reaction Hf(HN(CH3)2)(N(CH3)2)Cp(NH)* → Hf(N(CH3)2)Cp(NH)* + HN(CH3)2* on Hf/N-terminated HfN(100) by r²SCAN+rVV10//rev-vdW-DF2 (remark: the same calculation in rev-vdW-DF2 missed its lab check) => activation energy from the adsorbed reactant 0.20 eV
bond scission of adsorbed CHNH2 that gives CNH2* and H* on platinum (111) by rev-vdW-DF2 (remark: this method missed its lab check) => activation energy from the adsorbed reactant 0.73 eV
reaction Mo((CH3)3CN)2Cl2* → Mo(CH3C(CH2)(CH3)N)((CH3)3CN)Cl2* + H* on Mo(110) precovered with 3.4 C2H5 per nm², 1.75 nm² cell by r²SCAN+rVV10//rev-vdW-DF2 (remark: the same calculation in rev-vdW-DF2 missed its lab check on clean surfaces' barriers; it may split as it lands) => activation energy from the adsorbed reactant 0.53 eV
reaction Al(EtCp)* → Al* + (EtCp)* on Al-terminated Ni2Al3(10-11) by optB88-vdW//rev-vdW-DF2 (remark: the same calculation in rev-vdW-DF2 missed its lab check; DFT didn't follow the whole path) => activation energy from the adsorbed reactant 0.54 eV, E_TS relative to the gas-phase reactant -1.36 eV
reaction Rh(cod)(Cp)* → Rh(cyclo[CH2CH2CHCHCH2CHCHCH])(Cp)* + H* on Rh(211) precovered with 7.9 NH per nm², 1.78 nm² cell, cod: 1,5-cyclooctadiene by rev-vdW-DF2 (remark: this method missed its lab check on clean surfaces' barriers) => activation energy from the adsorbed reactant 1.24 eV
SiI3* → SiI2* + I* on the Si-terminated Mo5Si3(110) surface by optB88-vdW//rev-vdW-DF2 (remark: the same calculation in rev-vdW-DF2 missed its lab check; the barrier may be too low, as DFT didn't follow the whole path; the saddle is mainly another motion than the bond's breaking) => activation energy from the adsorbed reactant 0.06 eV
reaction Al(dmap)Cl2* → AlCl2* + dmap* on Al/Cu-terminated η2-CuAl(001) (axes b < c < a), dmap: 1-dimethylamino-2-propoxide by optB88-vdW//rev-vdW-DF2 (remark: the same calculation in rev-vdW-DF2 missed its lab check; the surface itself rearranges; DFT didn't follow the whole path) => activation energy from the adsorbed reactant 0.93 eV, E_TS relative to the gas-phase reactant -1.17 eV
CHCCH* → CHC* + CH* on Ir(100) by r²SCAN+rVV10//rev-vdW-DF2 (remark: the same calculation in rev-vdW-DF2 missed its lab check) => activation energy from the adsorbed reactant 1.00 eV
reaction AlH3(N(CH3)3)* → AlH3* + N(CH3)3* on Al/Cu-terminated θ-CuAl2(101) by RPBE//rev-vdW-DF2 (remark: a bond is so stretched that an adsorbate may be little more than its pieces; the barrier may be far too high, as the path may not begin at the reactant's lowest pose; it probably has a faster way to split) => activation energy from the adsorbed reactant 0.51 eV
reaction Ni(Me-amd)2* → Ni(CH3NC(CH3)NCH2)(Me-amd)* + H* on Al/Ni-terminated NiAl(110) precovered with 12.2 Al per nm², 1.64 nm² cell, Me-amd: N,N'-dimethylacetamidinate by r²SCAN+rVV10//rev-vdW-DF2 (remark: the same calculation in rev-vdW-DF2 missed its lab check on clean surfaces' barriers; the surface itself rearranges; an adsorbed state may be short-lived) => activation energy from the adsorbed reactant 1.80 eV
N2H4* dissociation to 2 NH2* on the Ru(0001) surface covered with 2.0 CH2CHCHCH2 per nm², 1.02 nm² cell by r²SCAN+rVV10//rev-vdW-DF2 (remark: the same calculation in rev-vdW-DF2 missed its lab check on clean surfaces' barriers) => activation energy from the adsorbed reactant 0.46 eV, reverse E_a relative to isolated adsorbed products 2.50 eV, transition-state destabilization relative to the clean surface, both energies referenced to the gas (positive = less stable) 0.67 eV
SiH2Cl2* → SiH2Cl* + Cl* on I-precovered, Si-terminated Mo3Si(110) (5.9 I/nm²), 1.35 nm² cell by RPBE//rev-vdW-DF2 (remark: an adsorbed state may be short-lived; the saddle has no imaginary mode on a rigid slab; the layer rearranges into a higher form than its reference, and a lower one may exist; DFT didn't follow the whole path; the reactant is unbound in this method, so this means little) => activation energy from the adsorbed reactant 2.96 eV